Crystal	System	Functional	Theoretical min. direct gap [eV]
tetragonal perovskite strontium zirconium oxide	-	HSE06 hybrid DFT	5.227
bulk Janus 3R-MoSSe	under biaxial strain of -2% in the (0001) plane	GW (G₀W₀@PBE)	2.258